Compound  Space group  Case  Method  Remark  Result
GeSb2Se4  R-3m  external pressure of 0.5 GPa  r2SCAN+rVV10  -  computed smallest direct gap 0.215 eV
HfMoS4  Pm  -  HSE06+D3(BJ)  -  density of states within about 0.2 eV of the Fermi level 0.162 states/eV per atom; shear modulus (Hill average) 36.97 GPa; Young's modulus (Hill average) 91.47 GPa; Poisson's ratio (Hill average) 0.237
Ba2NI  P6_3/mmc  external pressure of 0.5 GPa  r2SCAN meta-GGA  -  lattice constant a 4.188 Å; lattice constant c 16.63 Å; density 5.464 g/cm³; mean distance to the nearest neighbour 3.020 Å; mean distance from the Ba site to its 3 nearest neighbours 2.815 Å
In2Al2PSb3  P-4m2  -  PET-OMAD-S (machine-learned potential)  -  shear modulus (Hill average) 26.09 GPa; Young's modulus (Hill average) 66.63 GPa; elastic constant C11 90.73 GPa; elastic constant C12 20.84 GPa; elastic constant C13 37.82 GPa; elastic constant C33 73.57 GPa
AgAlSeTe  I2_12_12_1  -  PET-OMAD-S (machine-learned potential)  -  volume 26.9 Å³ per atom
ZnMoN2  P6_3/mmc  -  HSE06 hybrid DFT  -  computed smallest direct gap 2.364 eV
Tl2ZrCl4IBr  Cm  (001) in-plane biaxial strain of +4.5%, no out-of-plane cell relaxation  r2SCAN meta-GGA  without LO-TO splitting  highest zone-center phonon frequency 296 cm⁻¹
Nb4Mo3Ni  Pmmm  -  DFT (PBEsol)  -  formation energy -0.09 eV per atom
LaCuZnGa2  I-4m2  -  DFT (PBEsol)  -  resistivity at 300 K 16.9 μΩ cm
ordered SnS1.5Te0.5  C2/m  -  HSE06+D3(BJ)  -  computed band gap 1.00 eV
SrGa4O7  C2/c  -  HSE06 hybrid DFT  -  lowest optical phonon at the zone centre (negative if imaginary) 76.05 cm⁻¹
LaAgGa2  R-3m  -  HSE03  -  computed band gap 0.00 eV
Y2HfN3  I4/mmm  -  DFT (PBEsol)  -  lowest optical phonon at the zone centre (negative if imaginary) 143.6 cm⁻¹; resistivity from phonons at 300 K (in the basal plane) 16.16 μΩ cm; resistivity from phonons at 300 K (along c) 15.54 μΩ cm; electron-phonon coupling constant λ 0.398; electrons' mean free path at 300 K 10.25 nm
Hf2ZrTiN4  P-6m2  -  AM05  -  volume 10.9 Å³ per atom
cubic diamond (C)  -  +2.4% [111] uniaxial strain  GFN1-xTB (tight binding)  -  energy relative to the unstrained cell 12.44 meV/atom; uniaxial stress, positive in tension 29.35 GPa
Cs2LiRhCl6  P-3m1  -  r2SCAN meta-GGA  doubtful  hole mass (harmonic mean over directions) 3.316 m_e